Computed values

DFT (PBEsol) gives UCuSb (P6₃/mmc) (remark: doubtful: the cell is unstable against strain in DFT) an elastic stiffness constant C11 of 112.2 GPa, an elastic stiffness constant C12 of 139.0 GPa, an elastic stiffness constant C13 of 78.88 GPa, an elastic stiffness constant C33 of 141.4 GPa and an elastic stiffness constant C44 of 87.00 GPa.